Calculated properties

RPBE//r2SCAN+rVV10 run on O-precovered Mo(110) (θ = 0.5 ML, threefold hollows, 2×1 structure), reaction C4H9S* → C4H9* + S* at a full inhibitor layer of butanethiol (bound by BuSH → C4H9S* + ½ H2; 5.0 per nm²), in-plane cell area 1.82 nm² (remark: r2SCAN+rVV10 missed its lab check on layers' densities and losses; the products may lie far above their lowest places) finished: reaction energy ΔE, products in the adsorbed state = 1.10 eV
r2SCAN+rVV10 run on bare TiN(100) surface, reaction SiMe2(nOct)(NMe2) → C12H28NSi* + H* (by C-H scission, with the H going to the surface's N; SiMe2(nOct)(NMe2) = (dimethylamino)dimethyl(octyl)silane), in-plane cell area 1.78 nm² (remark: not checked against measurements) finished: ΔE_rxn (separated reactants → adsorbed products) = -0.81 eV
optB88-vdW//r2SCAN+rVV10 run on amorphous HfO₂ with 6.7 OH per 100 Å² of surface, reaction [C6H6N]* + HfCpCl3 → Cl* + [C6H6N]Hf(C5H5)Cl2 (HfCpCl3 = trichloro(cyclopentadienyl)hafnium) at a full inhibitor layer of aniline (bound by aniline + OH* → C6H6N* + H2O; 4.2 per nm²), less one molecule per cell,, in-plane cell area 1.19 nm² (remark: not checked against measurements; one patch of a glass that a learned potential made) finished: reaction energy from the separated reactants to the separated products = 0.34 eV
rev-vdW-DF2//r2SCAN+rVV10 run on amorphous WO3 with 4.1 OH per nm² (a model of tungsten's native oxide), reaction C5H13O2Si* + H2 → C5H14O2Si + H* at a full inhibitor layer of trimethoxy(propyl)silane (bound by Si(nPr)(OMe)3 + H* → SiC5H13O2* + CH4O; 2.0 per nm²), 1.46 nm² cell (remark: r2SCAN+rVV10 missed its lab check on layers' densities and losses; one patch of a glass that a learned potential made) finished: ΔE_rxn (separated reactants → adsorbed products) = 1.10 eV, reaction energy from the separated reactants to the separated products = 1.91 eV, E_des of the gaseous product = 0.81 eV
rev-vdW-DF2//r2SCAN+rVV10 run on bare cubic TaN(100), distorted, reaction HfCp2Cl2 → Hf(C5H5)2Cl* + Cl* (HfCp2Cl2 = dichlorobis(cyclopentadienyl)hafnium), 1.54 nm² cell (remark: not checked against measurements; a structure isn't fully relaxed; its electronic state is in doubt; the ideal slab's distortion is peculiar to this cell) finished: ΔE_rxn (separated reactants → adsorbed products) = -2.39 eV
rev-vdW-DF2//r2SCAN+rVV10 run on W(110) (clean surface), reaction MoCl5 → MoCl4* + Cl* at a full inhibitor layer of phenol (bound by phenol → C6H5O* + ½ H2; 2.7 per nm²), in-plane cell area 1.48 nm² (remark: not checked against measurements; other bonds change too; the inhibitors move aside, over an unknown barrier) finished: ΔE_rxn (separated reactants → adsorbed products) = -1.71 eV
HSE06-D3(BJ)//r2SCAN+rVV10 run on amorphous SiO₂ with 4.1 OH per 100 Å² of surface, reaction O-[C3H9Si]* + NiCp2 → O-Ni(C5H5)* + [C3H9Si]C5H5 (NiCp2 = bis(cyclopentadienyl)nickel) at a full inhibitor layer of (dimethylamino)trimethylsilane (bound by SiMe3(NMe2) + H* → SiC3H9* + C2H7N; 2.8 per nm²), in-plane cell area 1.45 nm² (remark: not checked against measurements; its electronic state is in doubt; one patch of a glass that a learned potential made; the slab has a lower form) finished: ΔE_rxn (separated reactants → adsorbed products) = 2.13 eV
optB88-vdW//r2SCAN+rVV10 run on NiSi(010) (bare, space group Pnma, shortest axis b), reaction Hf(NEtMe)4 → Hf(NEtMe)3* + NEtMe* (with further changes of bonds; Hf(NEtMe)4 = tetrakis(ethylmethylamido)hafnium), in-plane cell area 2.26 nm² (remark: not checked against measurements; other bonds change too; the slab has a lower form) finished: reaction energy from the separated reactants to the adsorbed products, with the surface annealed = -1.58 eV
r2SCAN+rVV10 run on bare Cu(111), reaction C2H2N3* + H2O → triazole + OH* at a full inhibitor layer of 1,2,4-triazole (bound by triazole → C2H2N3* + ½ H2; 5.4 per nm²), 1.48 nm² cell (remark: this method missed its lab check on layers' densities and losses) finished: reaction energy from the separated reactants to the separated products = 0.63 eV
optB88-vdW//r2SCAN+rVV10 run on 4H-SiC(0001), with one OH on each top Si atom, reaction O-H* + Hf(MeCp)2Me(OMe) → O-Hf(MeCp)2Me* + MeOH (Hf(MeCp)2Me(OMe) = methoxo(methyl)bis(methylcyclopentadienyl)hafnium), 0.98 nm² cell (remark: not checked against measurements; on the hexagonally stacked one of this polytype's two terraces; the gaseous product is hardly bound there) finished: ΔE_rxn (separated reactants → adsorbed products) = 0.54 eV
optB88-vdW//r2SCAN+rVV10 run on Co(0001) (clean surface), reaction Hf(OiPr)4 → Hf(OiPr)3* + OiPr* (Hf(OiPr)4 = tetraisopropoxohafnium), in-plane cell area 1.47 nm² (remark: not checked against measurements) finished: reaction energy from the separated reactants to the adsorbed products, with the surface annealed = -2.44 eV
optB88-vdW//r2SCAN+rVV10 run on wurtzite CoO(0001) with 5.7 bridging OH per nm² (a model of cobalt's native oxide), carrying the product of Ru(tmm)(CO)3 → C7H5O3Ru* + H* (by C-H scission, and then H2O leaves to the gas, taking the surface's OH with it), reaction Ru(CO)3(C4H5)* + H2 → Ru(CO)2(C4H5)(H2)* + CO, in-plane cell area 1.40 nm² (remark: not checked against measurements; the precursor's own reaction is doubtful; this method nearly closes the oxide's gap) finished: ΔE_rxn (separated reactants → adsorbed products) = 0.67 eV, reaction energy from the separated reactants to the separated products = 1.30 eV, E_des of the gaseous product = 0.63 eV
optB88-vdW//r2SCAN+rVV10 run on bare TiSi₂(001) in the C54 phase, reaction C2H3O2* + H2 → AcOH + H* at a full inhibitor layer of acetic acid (bound by AcOH → C2H3O2* + H*; 3.2 per nm²), in-plane cell area 1.57 nm² (remark: r2SCAN+rVV10 missed its lab check on layers' densities and losses; other bonds change too; the slab has a lower form) finished: ΔE_rxn (separated reactants → adsorbed products) = 0.72 eV, reaction energy from the separated reactants to the separated products = 1.64 eV, E_des of the gaseous product = 0.92 eV
optB88-vdW//r2SCAN+rVV10 run on Mo native oxide, modeled as a-MoO₃ with 4.1 OH/nm², reaction Hf(NMe2)4 → Hf(NMe2)3* + NMe2* (Hf(NMe2)4 = tetrakis(dimethylamido)hafnium) at a full inhibitor layer of bis(dimethylamino)dimethylsilane (bound by SiMe2(NMe2)2 + H* → SiC4H12N* + C2H7N; 2.0 per nm²), less one molecule per cell,, in-plane cell area 1.46 nm² (remark: not checked against measurements; in the adsorbed product the ligand only bridges to the surface; one patch of a glass that a learned potential made) finished: ΔE_rxn (separated reactants → adsorbed products) = -1.88 eV
optB88-vdW//r2SCAN+rVV10 run on product state of O-H* + Ru(EtCp)(dmpd) → O-Ru(EtCp)* + Hdmpd on a-Al₂O₃ at 7.2 OH nm⁻², reaction Ru(EtCp)* + H2 → RuH* + EtCpH, in-plane cell area 1.11 nm² (remark: not checked against measurements; one patch of a glass that a learned potential made; the reference surface relaxed to a lower form; the slab has a lower form) finished: reaction energy from the separated reactants to the separated products = 3.73 eV, overall energy change from isolated reactants to isolated products (with annealing of the surface) = 3.50 eV
optB88-vdW//r2SCAN+rVV10 run on hydroxylated m-ZrO₂(-111) with 4.5 nm⁻² bridging OH, after O-H* + MoO₂Br₂ → O-MoO₂Br* + HBr, reaction MoO2Br* + H2 → (MoO2Br·H2)* (with its H-H bond parted), in-plane cell area 1.33 nm² (remark: not checked against measurements; a structure isn't fully relaxed) finished: ΔE_rxn (separated reactants → adsorbed products) = 0.40 eV
rev-vdW-DF2//r2SCAN+rVV10 run on Ru(0001) (clean surface), reaction MoO2Cl2 → MoO2Cl* + Cl* at a full inhibitor layer of butanal (bound by butanal → C4H7O* + ½ H2; 3.8 per nm²), in-plane cell area 1.57 nm² (remark: not checked against measurements) finished: ΔE_rxn (separated reactants → adsorbed products) = -1.18 eV
rev-vdW-DF2//r2SCAN+rVV10 run on non-crystalline Si₃N₄ with 4.3 surface NH₂ and 4.3 surface NH per square nanometer, reaction N-H* + Mn(EtCp)2 → N-Mn(EtCp)* + EtCpH (Mn(EtCp)2 = bis(ethylcyclopentadienyl)manganese), in-plane cell area 1.16 nm² (remark: not checked against measurements; its edge-sharing tetrahedra may be unusually reactive; one patch of a glass that a learned potential made; the gas's spin state is unsure; the slab has a lower form) finished: ΔE_rxn (separated reactants → adsorbed products) = -1.02 eV, reaction energy from the separated reactants to the separated products = -0.29 eV
HSE06-D3(BJ)//r2SCAN+rVV10 run on hydrogen-passivated Si₀.₅Ge₀.₅(100)-(2×1) surface with a single H on every dimer atom, reaction Si-H* + Hf(NMe2)4 → Si-NMe2* + HfH(NMe2)3 (Hf(NMe2)4 = tetrakis(dimethylamido)hafnium), in-plane cell area 1.22 nm² (remark: not checked against measurements; one random arrangement of the alloy) finished: ΔE_rxn (separated reactants → adsorbed products) = -0.27 eV, E_des of the gaseous product = 0.59 eV
ωB97M-V//r2SCAN+rVV10 run on hydroxylated hexagonal La2O3(0001), with 10.0 OH per nm², reaction [C6H6N]* + HfCl4 → Cl* + [C6H6N]HfCl3 at a full inhibitor layer of aniline (bound by aniline + OH* → C6H6N* + H2O; 3.3 per nm²), less one molecule per cell,, 1.20 nm² cell (remark: not checked against measurements; in the adsorbed product the ligand only bridges to the surface; the slab has a lower form; the surface has many forms, and lower ones may exist) finished: ΔE_rxn (separated reactants → adsorbed products) = -1.90 eV
HSE06-D3(BJ)//r2SCAN+rVV10 run on amorphous TiO₂ with adsorbed O-MoO₂(acac)* (OH density 4.1 per nm²) from the reaction of MoO₂(acac)2 with O-H* that releases acetylacetone, reaction MoO2(acac)* + H2 → (MoO2(acac)·H2)* (with its H-H bond parted), in-plane cell area 1.46 nm² (remark: not checked against measurements; a structure isn't fully relaxed; one patch of a glass that a learned potential made; the precursor's own reaction is doubtful) finished: reaction energy from the separated reactants to the adsorbed products, with the surface annealed = -0.57 eV
optB88-vdW//r2SCAN+rVV10 run on amorphous Si₂N₂O surface terminated with 1.7 NH₂, 3.4 OH and 3.4 NH groups per nm², reaction N-H* + Ru(EtCp)2 → N-Ru(EtCp)* + EtCpH (Ru(EtCp)2 = bis(ethylcyclopentadienyl)ruthenium) at a full inhibitor layer of (dimethylamino)trimethylsilane (bound by SiMe3(NMe2) + H* → SiC3H9* + C2H7N; 2.5 per nm²), in-plane cell area 1.18 nm² (remark: not checked against measurements; its edge-sharing tetrahedra may be unusually reactive; one patch of a glass that a learned potential made; the slab has a lower form) finished: ΔE_rxn (separated reactants → adsorbed products) = 2.01 eV, reaction energy from the separated reactants to the separated products = 2.58 eV
optB88-vdW//r2SCAN+rVV10 run on Si(100)-(2×1), with one H on each dimer atom, carrying the product of RuO4 → RuO3* + O* (with further changes of bonds, opening one of the surface's Si-Si bonds, with one of its O inserted into a bond of the surface), reaction RuO(μ-O)2* + H2 → RuH(OH)(μ-O)2*, in-plane cell area 1.18 nm² (remark: not checked against measurements; other bonds change too; the precursor's own reaction is doubtful; the reference surface relaxed to a lower form; the surface rearranged as it relaxed) finished: ΔE_rxn (separated reactants → adsorbed products) = -1.08 eV
RPBE//r2SCAN+rVV10 run on bare WC(0001), ending in W, reaction Ru(tmm)(CO)3 → Ru(tmm)(CO)2* + CO* (Ru(tmm)(CO)3 = tricarbonyl(trimethylenemethane)ruthenium), 0.88 nm² cell (remark: not checked against measurements) finished: ΔE_rxn (separated reactants → adsorbed products) = -2.88 eV